formula; space group; case; method; result; measured
Co5H3; No. 12; -; DFT (r2SCAN); "ρ 8.40 g cm⁻³; decomposition energy ΔEd (compound minus competing phases) 108 meV per atom; cohesive energy Ec 3.72 eV per atom; total DOS at the Fermi energy 0.60 per eV per atom"; -
CdMn3O4; I-42m; -; r2SCAN+U; "ρ 5.06 g cm⁻³; decomposition energy ΔEd (compound minus competing phases) 39 meV per atom"; -
NiBeB; Pnma; no spin; DFT (r2SCAN); "ρ 5.43 g cm⁻³; cohesive energy Ec 5.08 eV per atom; total DOS at the Fermi energy 0.353 per eV per atom"; -
Rh6Al7; No. 166; -; DFT (r2SCAN); "ρ 7.37 g cm⁻³; decomposition energy ΔEd (compound minus competing phases) 23 meV per atom; cohesive energy Ec 5.52 eV per atom; total DOS at the Fermi energy 0.22 per eV per atom"; -
cesium tetrachloroferrate(III); No. 88; -; r2SCAN+rVV10; "ρ 2.78 g cm⁻³; decomposition energy ΔEd (compound minus competing phases) 26 meV per atom; cohesive energy Ec 3.45 eV per atom"; CsFeCl4 (BaSO4 type, Pnma): density = 2.74 g/cm³ (single crystal)
Y2FePt3; No. 166; -; DFT (r2SCAN); "ρ 12.42 g cm⁻³; decomposition energy ΔEd (compound minus competing phases) 57 meV per atom; cohesive energy Ec 5.99 eV per atom; total DOS at the Fermi energy 0.49 per eV per atom"; -
YIr2BeB2; Cmmm; -; DFT (r2SCAN); "ρ 11.63 g cm⁻³; cohesive energy Ec 6.32 eV per atom; total DOS at the Fermi energy 0.37 per eV per atom"; -
TlGeBr3; No. 62; -; r2SCAN+rVV10; "ρ 5.60 g cm⁻³; decomposition energy ΔEd (compound minus competing phases) 24 meV per atom; cohesive energy Ec 2.90 eV per atom"; -
ilmenite-type NiMnO3; R-3; -; r2SCAN+U; "ρ 5.67 g cm⁻³; decomposition energy ΔEd (compound minus competing phases) -45 meV per atom"; -
B-Ta2O5; C2/c; -; DFT (PBE); "ρ 8.46 g cm⁻³; decomposition energy ΔEd (compound minus competing phases) 9 meV per atom; cohesive energy Ec 7.38 eV per atom"; "Ta2O5 (orthorhombic): density = 8.02 g/cm³ (theoretical density); Ta2O5 (rhombic): cohesive energy = 7.1745 eV per atom (0 K)"
Mg2CrWO6; R3; -; DFT (PBE); "ρ 5.88 g cm⁻³; cohesive energy Ec 5.67 eV per atom; total DOS at the Fermi energy 0.22 per eV per atom"; -
SrMnTc2O6; Pmc21; -; r2SCAN+U; "ρ 6.21 g cm⁻³; decomposition energy ΔEd (compound minus competing phases) 54 meV per atom"; -
LaSb(BO3)2; P-1; -; DFT (PBE); "ρ 4.58 g cm⁻³; decomposition energy ΔEd (compound minus competing phases) 43 meV per atom; cohesive energy Ec 6.24 eV per atom"; -
LuCmO3; No. 62; -; DFT (r2SCAN); "ρ 11.09 g cm⁻³; decomposition energy ΔEd (compound minus competing phases) 23 meV per atom; cohesive energy Ec 6.99 eV per atom"; -
UAsTe; I4/mmm; -; DFT (PBE); "ρ 9.70 g cm⁻³; decomposition energy ΔEd (compound minus competing phases) -23 meV per atom; cohesive energy Ec 4.58 eV per atom; total DOS at the Fermi energy 1.39 per eV per atom"; density = 9.836 g/cm³ (UGeTe type, X-ray diffraction)
Hf2Ag; No. 139; -; DFT (r2SCAN); "ρ 12.58 g cm⁻³; decomposition energy ΔEd (compound minus competing phases) -32 meV per atom; cohesive energy Ec 5.30 eV per atom; total DOS at the Fermi energy 0.37 per eV per atom"; -